Simulation summary

clean InP(110), neutral N atom on P's site, 1.47 nm² cell by r2SCAN+rVV10 → average nitrogen–host bond length in the first atomic layer of the surface 2.11 Å, d_mean of the N–host bonds, N in the 2nd atomic layer 2.22 Å, ⟨d(N–host)⟩ for N in atomic layer 3 2.24 Å, d̄_N-host, fourth atomic layer 2.23 Å, average N–host bond length for N in the sixth atomic layer 2.24 Å